DFT results

With r2SCAN shifted to the HSE06 gap, we obtain for CaAgF6 (space group P-1) an index of refraction at 33° to the b-axis for a wavelength of 589 nm of 1.93, a n (λ = 589 nm, E at 42° to c) of 1.97 and a n (λ = 589 nm, E at 56° to c) of 4.43.
Calculations on Hg3PuSe2Cl6 (space group C2/m) with r2SCAN+rVV10 shifted to the HSE06 gap yield a calculated E_onset − Eg of 0.39 eV, an optical absorption edge at 10 μm⁻¹ (direct transitions only) of 3.79 eV, an absorption coefficient at 589 nm from direct transitions of 0.011 per μm and a photovoltaic efficiency limit of a 0.5 μm film from direct optical transitions of 12.2 %.
With DFT (r2SCAN), we obtain for Na2Pd3O4 (space group Immm) a K0 of 109 GPa.
Calculations on Ni5PdS8 (space group F-43m) with DFT (r2SCAN) yield an ε″ (interband, 3 eV) of 11 and an ε″ (interband, 5 eV) of 4.0.